First-principles data

CCH<sub>2</sub>CH<sub>2</sub>C* → CCH<sub>2</sub>CHC* + H* on Ir(211) by optB88-vdW//rev-vdW-DF2 (remark: the same calculation in rev-vdW-DF2 missed its lab check) → activation barrier from the adsorbed reactant 1.06 eV